Computed values

SiH3(NMe2) adsorbed on bare TiN(111), ending in Ti, coverage 1.08 per nm², intact; r2SCAN+rVV10 (remark: this method missed its lab check; the slab's magnetism is unchecked; the slab's magnetism is probably much exaggerated; at best metastable, as a reacted form is lower in r2SCAN+rVV10); adsorption energy, defined as E(adsorbate/surface) − E(surface) − E(free adsorbate) -3.44 eV
a-InGaZnO4 at a low density of 5.24 g/cm³, Ga atom (bonded to 4 O at 1.81 to 1.87 Å), defect-free, quenched sample 4; r2SCAN with semicore states (remark: such values missed their lab check; a learned potential made the glass); C_Q (e²qQ/h) of ⁷¹Ga -12.6 MHz
β-Si3N4 (space group P63/m), B on Si's site next to O on N's site, charge -1, spin 1/2, on the N site with 3 Si at a mean 1.74 Å, about C1 symmetry, nucleus: B with 3 N at 1.52 to 1.55 Å and 1 Si at 2.27 Å, part of the defect and with the most spin; DD-PBE0 on HSE06 geometries (remark: this charge is never the stable one); ¹¹B Fermi contact term A_iso 78.6 MHz; axial part b of the boron-11 hyperfine tensor (where A∥ = a + 2b) 37.2 MHz; CQ(¹¹B) 0.25 MHz; spin density integrated over the atom's Voronoi cell 0.496 electrons
Ru_4 on the α-cristobalite SiO2(101) surface, surface F concentration 4.9 nm⁻², unreacted with the surface; r2SCAN+rVV10 (remark: this method missed its lab check; rests on an intact structure that is metastable against reacting with the surface; the program warned about an electronic state; the flat form may be barely stable, or a saddle); energy of the heaped or upright form less the flat-lying form -0.06 eV
splitting of Al(CH3)I2* into AlI2* and CH3* on Al-terminated γ-TiAl(110); rev-vdW-DF2; TS Al···C distance (bond cleavage) 2.58 Å; transition-state imaginary-mode wavenumber with immobile slab atoms, sign dropped 81 cm⁻¹; Bader charge on the adsorbate in the transition state (net) -1.38 e; zero-point energy correction to the forward activation energy -0.01 eV
the aqueous oxidation of the Ge-H bond of Ge(GeH3)F2-H (a cluster model of germanium) by HO2⁻, 3 further explicit waters, etchant at 1 mol/L, multistep oxidation; ωB97M-V/SMD//B3LYP-D4 (remark: this method missed its lab check; probably too high, as this functional overestimates saddles with a long O-O bond); G(TS2) − G(separated reactants) for H–O bond making, Ge–H and O–O bond breaking and H transfer at 25 °C 85.8 kJ mol⁻¹
adlayer of chd on Ru(10-11), 1.59 nm² cell, chd: 1,3-cyclohexadiene; optB88-vdW//rev-vdW-DF2 (remark: not checked against measurements; lies above a mixture of thinner and denser layers in rev-vdW-DF2); adsorption energy per adsorbate averaged over the adlayer, 3.2 per square nanometre, negative if bound -1.88 eV
SiO2 on Si(001) (model 2), O atom (bonded to 2 Si at 1.59 to 1.84 Å with an angle of 90°; 0.0 Å from the defect's centre; 2.6 Å into the amorphous SiO2 from the interface) at an O dangling bond (backed by one Si) (charge -1; 2.6 Å into the amorphous SiO2 from the interface) in a stack; HSE06 ΔSCF (remark: atoms' shifts narrowly missed their lab check; one small model of the interface); O 1s binding energy shift relative to the average inside the defect-free amorphous SiO2 -3.21 eV
a-GaZnO (Ga:Zn = 2:1), O atom (bonded to 3 Ga; to 2 Ga and 1 Zn without the defect; 1.63 Å from the defect) at an O vacancy (charge +2; the missing O was bonded to 3 Ga; nearest metals Ga at 2.0 Å, Ga at 2.2 Å, Ga at 2.4 Å, Zn at 3.1 Å and Ga at 3.1 Å); LAK on r2SCAN geometries (remark: such values missed their lab check; a learned potential made the glass); oxygen-17 quadrupolar coupling C_Q 6.11 MHz
ferroelectric orthorhombic hafnium dioxide, V_O center, charge +1, spin 1/2, on the O site with 3 Hf at a mean 2.10 Å, about C1 symmetry, nucleus: Hf with 7 O at 2.04 to 2.26 Å, 6.47 Å from the atom with the most spin; PBEsol on HSE06 geometries (remark: the electron may be partly the host's own); spin density integrated over the atom's Voronoi cell 0.005 electrons
Si(100)-(2×1):H with one H bonded to each Si of every dimer, band of the antisymmetric C-H stretch of CH3 bonded to O (the higher in wavenumber of 2 such; 2 modes per cell) at the reacting site after the step Si-H* + Si(nPr)(OMe)3 → Si-Si(nPr)(OMe)2* + MeOH, 1.2 nm² cell; rev-vdW-DF2 (remark: the product may have lower forms); mean length of the bonds involved in the stretch 1.101 Å
a Si dangling bond (backed by two Si and one O) near the interface of HfO2/nitrided SiO2 on Si(001), 0.4 Å into the Si from interface 4, the lower (001) face of Si against SiO2; DFT-HSE06 (remark: one site in one model); total spin magnetization in charge state 0 1 μB; shortest bond length of the Si atom, to O, charge state 0 1.657 Å; intrinsic atomic orbital (IAO) partial charge of Si in charge state 0 0.53 e; largest Hirshfeld atomic magnetic moment, on Si, in charge state 0 0.59 μB
near-interfacial V_O in an amorphous HfO2/In3GaZn2O8 bilayer, both layers amorphous, 4.0 Å into the amorphous In3GaZn2O8 from interface 1, at a site bonded to 3 In + 1 Zn, Fermi level at the VBM of amorphous In3GaZn2O8, against O2 molecules; HISS (remark: one site in one model; the defect moves or rebonds away from this site; a lower structure may be missing; not checked against measurements); E^f (q = +2) -3.07 eV
one Fe atom on free-standing monolayer 1H-MoTe2 with one Mo vacancy, where it lands; r2SCAN+rVV10; Bader charge on the Fe atom 0.44 e; atomic moment of iron by Hirshfeld analysis 2.25 μB; total magnetisation 2 μB; shortest iron–tellurium distance 2.60 Å
rutile stannic oxide (space group P4_2/mnm, #136), Ge_Sn center, neutral, 1e20 defects/cm³, averaged over directions; HSE06 (partly with r2SCAN force constants) + T-matrix and Boltzmann transport (remark: the same calculation in r2SCAN missed its lab check); decrease in the lattice contribution to the thermal conductivity at room temperature 9.0 %; defect-induced thermal resistivity at room temperature 2.1 m K/kW
model native oxide of Cu: Cu2O(100), bridging OH coverage 5.6 per nm², reaction O-H* + Ru(EtCp)(NC4H4) → O-Ru(EtCp)* + pyrrole (Ru(EtCp)(NC4H4) = (ethylcyclopentadienyl)(pyrrolyl)ruthenium), 1.43 nm² cell; rev-vdW-DF2//r2SCAN+rVV10 (remark: not checked against measurements); energy change of reaction from isolated reactants to adsorbed products 0.14 eV; ΔEr for non-interacting reactants going to non-interacting products 0.28 eV; desorption energy E_des of the gas-phase product 0.14 eV
CHNH* dissociation into CH* and NH* on Pt(111); RPBE//rev-vdW-DF2; transition-state energy relative to the adsorbed reactant 1.93 eV
Ir(CH2CHCH2)(CO)3 on the Si-terminated IrSi(011) surface (axes b < a < c); r2SCAN+rVV10//rev-vdW-DF2 (remark: the same calculation in rev-vdW-DF2 missed its lab check); energy of adsorption (negative = exothermic) -3.53 eV; formation energy taking Ir(s), CH4(g), H2O(g) and H2(g) as the reference states 7.36 eV
P42/nmc ZrO2 containing 3.12 cation% Al, 3.12 cation% Y and compensating vacancies on 1.56% of O sites, stress-free, one quasi-random Zr30AlYO63 cell; HSE06 on r2SCAN+rVV10 geometries (remark: not checked against measurements); calculated band gap Eg (counting any defect levels) 5.55 eV
W self-adatom on W(110); DFT-PBEsol (remark: the same calculation in r2SCAN+rVV10 missed its lab check on barriers); Ed (hopping, easiest direction) 0.958 eV
stack of two WSSe monolayers with opposing dipoles (S-W-Se/Se-W-S) in the AbA BcB arrangement, sites lettered from the bottom, anions in capitals, in an applied vertical field D/ε0, positive upward, atoms held fixed, steps are vacuum above minus below, without the applied field's own drop; HSE06 on r2SCAN+rVV10 geometries (remark: not checked against measurements); electrostatic potential step at D/ε0 = -2 V/nm -2139.7 mV; electrostatic potential step at D/ε0 = 0 V/nm -33.1 mV; electrostatic potential step at D/ε0 = 2 V/nm 2073.3 mV
La4MgIr (space group F-43m, #216), r2SCAN structure; DFT-PBEsol; resistivity–mean free path product, constant-λ approximation 42.5 ×10⁻¹⁶ Ω m²
gas-phase reaction Cd(OEt)2 → CdH(OEt) + MeCHO; ωB97M(2)//PBE0-D3(BJ) (remark: not checked against measurements); enthalpy change of the reaction at 298 K 48.8 kJ mol⁻¹
gas-phase reaction SiH3(NMe2) + NH3 → SiH3(NH2) + HNMe2; r2SCAN-D4//PBE0-D3(BJ) (remark: not checked against measurements); enthalpy change of the reaction at 298 K 3.4 kJ mol⁻¹